{"formula": "ordered Al0.5In0.5", "sg": "No. 123", "xc": "LDA", "bulk modulus [GPa]": 57}
{"formula": "laitakarite (Bi4Se3)", "sg": "No. 166", "case": "neutral Se-on-Bi antisite defect (next to 6 Se), 28-atom simulation cell", "xc": "PBE+D3(BJ)", "calculated highest occupied to lowest unoccupied eigenvalue gap [eV]": 0.000}
{"formula": "silicon carbide", "sg": "No. 139", "case": "neutral missing Si atom, 32-atom supercell at +2% (001) epitaxial strain", "xc": "PBE", "DOS near EF (about ±0.4 eV) [states/eV per atom]": 0.249}
{"formula": "ordered Cd0.5Zn0.5Te", "sg": "No. 115", "case": "neutral missing Cd atom, 32-atom simulation cell, with respect to the elemental phases", "xc": "MACE-MPA-0 (machine-learned potential)", "formation energy [eV]": 1.41}
{"formula": "Fe2CoPd", "sg": "P4/mmm", "xc": "revPBE", "magnetization M [μ_B/atom]": 1.92}
{"formula": "V2CAs MAX phase (11-20) surface", "case": "4.6 Å thick film", "xc": "PBEsol", "γ_surf [J m-2]": 2.54}
{"formula": "ordered ZnS0.5Se0.5", "sg": "No. 160", "case": "neutral Zn-on-S antisite defect, 28-atom simulation cell, with respect to the elemental phases", "xc": "PBE", "formation energy [eV]": 4.54}
{"formula": "SrAl2Si2", "sg": "No. 164", "xc": "PET-OMAD-S (machine-learned potential)", "V/N [Å³/atom]": 22.1}
{"formula": "NbMo2 (010) surface", "sg": "No. 69", "case": "9.0 Å thick film", "xc": "r2SCAN", "remark": "doubtful: it includes the strain energy of another functional's geometry", "γ_surf [J m-2]": 2.73}
{"formula": "palladium", "case": "(111)-oriented film, t ≈ 13 Å, outermost Pd atoms replaced with Au", "xc": "PBEsol", "mean NN distance [angstrom]": 2.740, "separation of the outermost nuclei along the surface normal [angstrom]": 11.52, "distance from a substituent to the closest unsubstituted atom of the slab [angstrom]": 2.862}
{"formula": "In2GaSb2As (010) surface", "sg": "No. 8", "case": "4.5 Å thick film", "xc": "PBE", "ionization energy [eV]": 4.91}
{"formula": "SrCa5", "sg": "No. 12", "xc": "PET-OMat-S (machine-learned potential)", "E_form [eV atom⁻¹]": 0.01}
{"formula": "NbWS2Se2", "sg": "No. 6", "xc": "rVV10", "V/N [Å³/atom]": 20.8}
{"formula": "antifluorite magnesium germanide (111) surface", "case": "7.3 Å thick film", "xc": "HSE06@PBE", "ionization energy [eV]": 3.61}
{"formula": "tungsten diphosphide (100) surface", "sg": "No. 12", "case": "11.1 Å thick film", "xc": "AM05", "remark": "doubtful: it includes the strain energy of another functional's geometry", "γ_surf [J m-2]": 1.80}
{"formula": "LiMgPt4", "sg": "No. 174", "xc": "PBEsol", "DOS near EF (about ±0.4 eV) [states/eV per atom]": 0.532}
{"formula": "ordered W0.75Mo0.25S1.5Se0.5", "sg": "No. 8", "case": "two-dimensional (2D) nanosheet, layer count 1", "xc": "LDA", "remark": "doubtful", "ionization energy [eV]": 6.05}
{"formula": "β-gallium nitride (110) surface", "case": "8.0 Å thick film", "experiment": "GaN (P63mc): ionisation energy = 7.5 eV (p-type; sum of electron affinity and band gap)", "xc": "PBE", "ionization energy [eV]": 5.72}
{"formula": "ordered InSe0.25S0.75", "sg": "No. 6", "case": "Bi on the S site (site 1 of 3), substitution level 1/12", "xc": "PBEsol", "substitution energy [eV]": 2.38}
{"formula": "Li2BiNbO6 (11-20) surface", "sg": "No. 148", "case": "10.3 Å thick film", "xc": "MACE-MPA-0 (machine-learned potential)", "γ_surf [J m-2]": 0.67}
{"formula": "ScGaO3", "sg": "R-3", "xc": "LDA", "remark": "doubtful: it includes the strain energy of another functional's geometry", "E_form [eV atom⁻¹]": -2.97}
{"formula": "W3Fe3Ge2", "sg": "Pmmm", "xc": "SevenNet-0 (machine-learned potential)", "remark": "doubtful: it relaxed to a cell whose proportions differ from the given one's by over 8%", "bulk modulus [GPa]": 220}
{"formula": "ordered PtNiGe0.5Si1.5", "sg": "No. 6", "case": "neutral missing Si atom (next to 2 Ni, 4 Pt and 2 Si), 32-atom simulation cell", "xc": "PBE", "DOS near EF (about ±0.4 eV) [states/eV per atom]": 0.278}
{"formula": "PbHCl", "sg": "No. 194", "xc": "PBEsol", "remark": "doubtful", "DOS near EF (about ±0.2 eV) [states/eV per atom]": 0.092}